With r2SCAN meta-GGA, we obtain for Ru3WNi2Cu2Al8 in Fmmm (remark: doubtful: the cell and its end members may not have kept one structure) an excess enthalpy over a mechanical mixture of Pmmm Ru2NiCuAl4 and Pmmm W2NiCuAl4 of 74.37 meV atom⁻¹.